Calculated properties

r2SCAN-L predicts that Zn3Se2Te (P3m1) has an effective mass of electrons of 0.12 m_e. HSE06 gives LiZn₂GaS₄ (I-42m) an effective mass of electrons of 0.24 m_e. GAM gives Li₃BaSr₂P₃ (R32) an effective mass of electrons of 0.13 m_e. r2SCAN+SOC predicts that InAl3SbAs3 (P3m1) has an effective mass of electrons of 0.12 m_e. PBEsol gives HgBiSbF8 (Cm) an effective mass of electrons of 1.50 m_e. PBEsol predicts that CaZnOTe (P63mc) has an effective mass of electrons of 0.23 m_e. r²SCAN predicts that GaAl₄P₅ (I-4m2) (remark: doubtful) has an effective mass of electrons of 0.33 m_e. HSE06 gives CsAg₂Cl₂I (P2₁/m) an effective mass of electrons of 0.45 m_e. PBEsol gives Ga₂AlPAs₂ (Cm) an effective mass of electrons of 0.09 m_e. TASK predicts that ScLiTe₂ (R3m) has an effective mass of electrons of 0.82 m_e. PBEsol gives Al₂PBi (Pmc2₁) (remark: doubtful: the gap is so narrow that the bands may be inverted) an effective mass of electrons of 0.13 m_e. r2SCAN-L predicts that Sn2HfSiO8 (Cmm2) has an effective mass of electrons of 0.34 m_e.